Simulation summary

r2SCAN+rVV10 run on initially unpassivated copper (111) surface with hydrogen adsorbed to an areal density of 27.3 atoms/nm², simulation cell with a 0.66 nm² cross-section parallel to the surface (remark: a rebuilt layer, which a real surface needn't reach; from a provisional projection) finished: initial-state average ICOHP of the back bonds to Cu left unbroken, for surface Cu that gains 4 added H neighbours = -0.87 eV, average back-bond ICOHP to Cu after surface modification (unbroken bonds, surface Cu with 4 added H) = -0.54 eV